Task: estimate the GGA-PBEsol result for Cr₂In₄SeS₇ (space group Cm, No. 8).
Answer: density of states within about 0.4 eV of the Fermi level 0.318 states/eV per atom, spin polarisation near the Fermi level -6.55 %, largest spin moment on one atom 2.807 μB and energy of mixing from CrIn2Se4 and CrIn2S4 in the Imma structure 1.251 meV/atom

Q: What does r²SCAN+rVV10 give for a neutral Zn-on-Ga antisite in YZnGa2 (space group P4/mmm) (32-atom cell, from the pure elements)?
A: The formation energy is 0.4 eV.